Computed values

orthorhombic Cu<sub>2</sub>YGd<sub>3</sub>O<sub>8</sub> (Amm2, No. 38); MACE-MPA-0 (machine-learned potential) (remark: doubtful: the cell and its end members may not have kept one structure); mixing enthalpy with respect to I4/mmm Gd<sub>2</sub>CuO<sub>4</sub> and I4/mmm Y<sub>2</sub>CuO<sub>4</sub> -0.660 meV atom⁻¹